Calculated properties

At the GGA-PBEsol level, O3-NaScO2 (shear strain of +2.25% between the [0001] and [1-100] directions) shows a median optical excitation energy of 8.076 eV, a strain energy per atom of 0.961 meV atom⁻¹ and a shear stress τ of 1.207 GPa. At the GAM level, Ga2Al2NAs3 (P-4m2) (+2.25% (001) biaxial strain) shows a median optical excitation energy of 4.344 eV.